Simulation summary

According to r2SCAN + T-matrix and Boltzmann transport, Cu on Si's site in 3C-SiC (F-43m) (charge -1, 2 unpaired electrons, no free-carrier scattering, 1e20 defects/cm³, 300 K, relaxation-time approximation) (remark: this method missed its lab check on dopants that give free carriers; the defect's scattering is probably a little low; leaves out scattering by the defect's spin or reorientation; may not be converged in the phonon mesh; rough, as its electronic state depends on the k-points; sensitive to a small gap between the defect's levels) has a phonon frequency at 50% cumulative lattice thermal conductivity of 4.5 THz and a mean free path below which phonons carry 50% of the heat of 110 nm.